First-principles data

GGA-PBEsol predicts that Sc/P co-doped tetragonal HfO₂ (P42/nmc) with 9.38% Sc and 9.38% P on the cation sites (fully relaxed, single Hf₂₆Sc₃P₃O₆₄ SQS) (remark: not checked against measurements; the tetragonal cell is distorted, and is tetragonal only on average) has a shortest edge of the pseudocubic cell of 5.005 Å, a middle edge of the pseudocubic cell of 5.096 Å and a longest edge of the pseudocubic cell of 5.159 Å. LDA predicts that Ga-doped, O-deficient tetragonal ZrO₂ (P42/nmc) with Ga on 6.25% of cation sites and compensating vacancies on 1.56% of O sites (in-plane cell vectors of the polar phase's (001) plane scaled by -3% biaxial strain, own orientation of lowest energy, one special quasi-random Zr₃₀Ga₂O₆₃ cell) (remark: not checked against measurements) has a shortest edge of the pseudocubic cell of 4.857 Å, a middle edge of the pseudocubic cell of 5.041 Å and a longest edge of the pseudocubic cell of 5.155 Å. r2SCAN+rVV10 predicts that Al-substituted HfO₂ in the monoclinic P21/c structure (6.25% of cation sites, filled layer by layer in adjacent planes normal to the polar phase's c axis) with charge-balancing vacancies on 1.56% of the O sublattice (supercell of Hf₃₀Al₂O₆₃, σ_ij = 0 for all components) (remark: not checked against measurements) has a shortest edge of the pseudocubic cell of 5.083 Å, a middle edge of the pseudocubic cell of 5.147 Å and a longest edge of the pseudocubic cell of 5.269 Å. r²SCAN gives antipolar orthorhombic (Pbca) Hf₀.₅Zr₀.₅O₂ co-doped with 12.5 cat.% Sc and 12.5 cat.% Ta (fully relaxed, single Hf₁₂Zr₁₂Sc₄Ta₄O₆₄ SQS) (remark: not checked against measurements) a shortest edge of the pseudocubic cell of 4.997 Å, a middle edge of the pseudocubic cell of 5.059 Å and a longest edge of the pseudocubic cell of 5.222 Å. r²SCAN predicts that antipolar orthorhombic (Pbca) ZrO2 with Ge on 12.5% of the cation sites, with the dopants clustered on neighbouring sites (supercell of Zr₂₈Ge₄O₆₄, σ_ij = 0 for all components) (remark: not checked against measurements) has a shortest edge of the pseudocubic cell of 5.001 Å, a middle edge of the pseudocubic cell of 5.063 Å and a longest edge of the pseudocubic cell of 5.265 Å. r²SCAN predicts that Sr-doped, O-deficient tetragonal Hf₀.₅Zr₀.₅O₂ (P42/nmc) with Sr on 3.12% of cation sites and compensating vacancies on 1.56% of O sites (in-plane cell vectors of the polar phase's (111) plane scaled by 0% biaxial strain, own orientation of lowest energy, one special quasi-random Zr₁₆Hf₁₅SrO₆₃ cell) (remark: not checked against measurements; the tetragonal cell is distorted, and is tetragonal only on average) has a shortest edge of the pseudocubic cell of 5.101 Å, a middle edge of the pseudocubic cell of 5.105 Å and a longest edge of the pseudocubic cell of 5.225 Å. r²SCAN predicts that the tetragonal polymorph of ZrO₂ (P42/nmc) (lattice-matched to the polar phase's (011) plane under +2% biaxial strain, in its own preferred orientation by energy) (remark: not checked against measurements) has a shortest edge of the pseudocubic cell of 5.094 Å, a middle edge of the pseudocubic cell of 5.094 Å and a longest edge of the pseudocubic cell of 5.392 Å. r2SCAN+rVV10 predicts that the antipolar Pbca phase of Hf₀.₅Zr₀.₅O₂ with Bi substituted on 12.5% of the cation sites and 3.12% of the O sites vacant for charge compensation (fully relaxed, single Hf₁₄Zr₁₄Bi₄O₆₂ SQS) (remark: not checked against measurements) has a shortest edge of the pseudocubic cell of 5.065 Å, a middle edge of the pseudocubic cell of 5.139 Å and a longest edge of the pseudocubic cell of 5.278 Å.